YAlO3 in R-3c by DFT-PBEsol -> heat of formation -3.45 eV per atom [observed: YAlO3 (perovskite, Pnma): formation enthalpy -1813.4 kJ/mol (298 K)]
14H-SiC in P3m1 by DFT (LDA) (remark: doubtful: it includes the strain energy of another functional's geometry) -> heat of formation -0.29 eV per atom [observed: SiC (phase not stated): formation enthalpy -65 kJ/mol (298 K)]
CoIn2 in C2/c by RPBE -> heat of formation 0.11 eV per atom
HgGaSeTe in C2 by MACE-MPA-0 (machine-learned potential) (remark: doubtful: it relaxed to a cell whose proportions differ from the given one's by over 8%) -> heat of formation -0.22 eV per atom
HfZrCN in P4/mmm by DFT (LDA) (remark: doubtful: it includes the strain energy of another functional's geometry) -> heat of formation -1.63 eV per atom
ordered GaSe0.5S0.5 in P-6m2 by PET-OMat-S+D3(BJ) (machine-learned potential) -> heat of formation -0.63 eV per atom
beta-InSe by PBE+D3(BJ) -> heat of formation -0.48 eV per atom [observed: InSe (phase not stated): formation enthalpy -28 kcal/mol, or -0.607 eV/atom (298 K)]
SnO in Pmn2_1 by DFT (LDA) (remark: doubtful: it relaxed to a cell whose proportions differ from the given one's by over 8%) -> heat of formation -1.40 eV per atom [observed: SnO (P4/nmm): formation enthalpy -67.7 kcal/mol (291 K)]